Calculations on a surface Ti atom (bonded to 5 N, and to Cl of the adsorbate; 0.1 Å below the adsorbate-free surface's top heavy atom; one of 3 alike) beside the adsorbed product of the step AlCl3 → AlCl2* + Cl* on TiN(100) (clean surface) (coverage 0.86 per nm²) with PBEsol ΔSCF on r2SCAN+rVV10 geometries (remark: its lab check passed, but had no case like this; its calibration, in a metal, may not carry over; the product may have lower forms) yield a Ti 2p3/2 binding energy (referenced to the Fermi level, calibrated to one measured line) of 454.89 eV.